Computed values

β-PdZn (P4/mmm) by TASK (remark: not checked against measurements) -> spin-summed Fermi surface area 28.2 Å⁻², average carrier speed at the Fermi level 13.2 ×10⁵ m/s, electronic density of states at the Fermi energy, N(EF) 0.193 states/(eV atom)
the gas-phase reaction TaCl4(OH) → TaCl3(OH) + Cl by CCSD(T)//PBE0-D3(BJ) -> DH_298 (bond dissociation enthalpy) 367.8 kJ mol⁻¹
the reaction CH3CHCHCH2* → CH2CHCHCH2* + H* on Ru(0001) by RPBE//rev-vdW-DF2 -> forward activation barrier from the adsorbed reactant 0.47 eV
CaAuIn2 (Cmcm), r2SCAN structure, axes a < c < b by PBEsol + Boltzmann transport with a constant relaxation time (remark: the same calculation in r2SCAN missed its lab check on Hall coefficients for a constant mean free path) -> ordinary low-field Hall coefficient RH for B ∥ a at 295 K (negative for electrons) -0.040 ×10⁻¹⁰ m³/C, ordinary RH at 295 K (H ∥ b, low-field limit, negative if electron-like) 4.39 ×10⁻¹⁰ m³/C, RH (ordinary, B → 0, B ∥ c, T = 295 K, negative if electron-like) 4.47 ×10⁻¹⁰ m³/C, ordinary ⟨RH⟩ (295 K, B → 0, orientation average) 2.94 ×10⁻¹⁰ m³/C
gaseous Ta(NtBu)F, name: (tert-butylimido)fluorotantalum by B2GP-PLYP-D3(BJ)//ωB97X-D3(BJ) (remark: not checked against measurements; spin-contaminated) -> vertical EA 0.91 eV
amorphous InGaZnO4 (cooled at 270 K/ps), Ga atom (bonded to 4 O; 3.09 Å from the defect) at interstitial H (charge -1; as a hydroxyl; nearest metals Zn at 2.5 Å, In at 2.7 Å, Ga at 2.9 Å, In at 3.0 Å and In at 3.0 Å) by r2SCAN (remark: not checked against measurements; a learned potential made the glass; it may ionize in a larger cell; metals trap two of the electrons, and in HSE06 such forms are almost never as stable as charge +1; without the cell's charged background, about 0.2 eV higher per unit of positive charge; with the core hole its sign may differ) -> initial-state Ga 1s binding energy relative to the average for gallium in the defect-free film 0.28 eV, initial-state Ga 1s core-level shift (CLS) from the same atom's binding energy in the pristine structure 0.08 eV
pristine TiN(100), O atom (bonded to Ti of the surface) of reacted N2O (split into N2 (on Ti) and O (on Ti)), areal coverage of 0.86 per square nanometer by r²SCAN+rVV10 (remark: other products may be lower) -> distance from adsorbate O to the bonded surface Ti atom 1.64 Å, z coordinate relative to the highest non-hydrogen atom of the slab without adsorbate 2.1 Å
amorphous In2O3, O atom (bonded to 3 In at 2.05 to 2.15 Å), defect-free, quenched sample 4 by r²SCAN with semicore states (remark: such values missed their lab check; a learned potential made the glass) -> C_Q(¹⁷O) 3.70 MHz
SiH3 adsorbed on fluorinated monoclinic HfO2(-111), with 18.3 F per nm², coverage 0.76 per nm², intact by HSE06-D3//r²SCAN+rVV10 (remark: not checked against measurements; the surface is metastable, as it has a lower form; a bond of the surface opens) -> E_ads (negative for stable adsorption) -1.07 eV
the gas-phase dissociation ZnCpEt → ZnEt + Cp by ωB97M-V//ωB97X-D3(BJ) (remark: not checked against measurements) -> dissociation energy at 0 K 3.06 eV
interstitial N at the metastable form of the coincidence interface of Al-terminated θ-CuAl2(001) with N-terminated WC-type TaN(0001), lowest-energy site, one solute atom per 1.08 nm², 3:15 surface unit cell match, twist angle 15°, TaN strain 0.1% and -3.7% by r2SCAN (remark: an idealized interface, with no sites tried inside the TaN; the clean interface may be only metastable; a lower structure may exist) -> solute-to-nearest-Al distance for the N solute 1.79 Å, Voronoi volume of the N solute 10.0 Å³
reaction [MoO2(C2H4NO2)(OH)(H2O)] + C2H5NO2 ⇌ [MoO2(C2H4NO2)(C2H5NO2)(OH)] + H2O in aqueous solution, ligand, in any protonation state: glycinate by ωB97M-V/SMD//B3LYP-D4 with 12 explicit outer waters plus a DLPNO-CCSD(T) correction found without them (remark: not checked against measurements, and ωB97M-V/SMD's mean absolute error on binding constants is 1.8 log units) -> logarithmic equilibrium constant log K at 25 °C 1.2